Simulation summary

When B4Fe4Li in P4_2/n, No. 86 is calculated with r2SCAN, the largest atomic moment is 1.80 μB, the magnetisation is 0.00 T, the size of the spin polarisation at Fermi level is 0.00 % and the lead of parallel spins over the best other order is -10 meV per magnetic atom. When Pt7Te in I4/mmm, No. 139 is calculated with r2SCAN+rVV10, the energy of formation is 0.10 eV/atom.